Formula, Symmetry, Case, Theory, Result
ordered ZnSe0.25S0.75, "R3m, rhombohedral", -, r2SCAN+rVV10, ρ_calc 4.51 g/cm^3; decomposition energy (negative if stable) 9 meV/atom; cohesive energy of the solid 3.26 eV/atom
ordered Cu2Hg0.125Cd0.875SiS4, "Cm, monoclinic", -, HSE06 hybrid DFT, ΔEf -0.6 eV/atom
CoTaSi, "Pnma, orthorhombic", -, r2SCAN meta-GGA, "signed spin polarisation of the current (majority +, minority −) 0.00 %; minimum directional plasma frequency 1.18 eV; free-carrier plasma frequency along the direction where it is highest 1.75 eV; resistivity × mean free path (ρλ) 55.0 10⁻¹⁶ Ω m²; resistivity–mean free path product along the most favorable axis 41.2 10⁻¹⁶ Ω m²; resistivity–mean free path product along the least favorable axis 75.6 10⁻¹⁶ Ω m²"
Cd3BeTe4, P-43m, -, DD-RSH-CAM with spin-orbit coupling, "calculated smallest vertical gap relative to the band gap Eg, both from DD-RSH-CAM 0.00 eV"
AlTlSiO4, "P21/c, monoclinic", -, r2SCAN meta-GGA, magnetization M 0.0 Bohr magnetons per atom
tellurium-I, -, Na interstitial (Na_i), "the study of a defect (r2SCAN+rVV10, against HSE06's band edges)", "E_f(defect) at EF = (EV + EC)/2 for the most favorable chemical potentials 1.20 eV; ΔEf of the interstitial (EF at mid-gap, μ of the pure element) -0.68 eV"
Sc11Ga20ReO48, F222, -, r2SCAN meta-GGA, magnetization M 0.0 Bohr magnetons per atom
Fe13Re3, "Amm2, orthorhombic", -, r2SCAN meta-GGA, maximum local magnetic moment 2.77 Bohr magnetons; magnetization 1.90 T; magnitude of the spin polarisation P at the Fermi energy 32 %; energy of the lowest non-ferromagnetic order relative to the ferromagnetic state 67 meV per magnetic atom
ScCuBaS3, "Cmcm, orthorhombic", "gap: HSE06, wavelength: 589, thickness: 500", r2SCAN with independent particles and HSE06's gap, spread of the absorption onset energy E_onset between polarisations 0.61 eV; abs. coeff. (589 nm) 0.09 per μm; theoretical maximum solar cell efficiency for a film 500 nm thick 11.3 %; ε∞ (IPA) 6.46
Sc2SbS, R-3m, -, DFT (PBEsol), mean atomic volume 20 Å³/atom
Co16MgGe7O32, "Cm, monoclinic", -, HSE06 hybrid DFT, calculated E_gap 1.4 eV
In8Ag8Te15Cl, "C2, monoclinic", -, HSEsol, calculated E_gap 0.0 eV
IrSr2O5, "Pnma, orthorhombic", -, r2SCAN+rVV10, ΔEf -2.1 eV/atom
Ni4GeP, Pnma, -, r2SCAN meta-GGA, ρ_calc 8.23 g/cm^3; decomposition energy (negative if stable) 20 meV/atom; cohesive energy of the solid 4.69 eV/atom; D(EF) 0.40 per eV per atom
uranium tetraboride (UB4), "P4/mbm, tetragonal", (111) face, r2SCAN+rVV10, E_surf 2.6 J m⁻²
Mg16S15I, I-43m, (211) surface, r2SCAN meta-GGA, E_surf 0.7 J m⁻²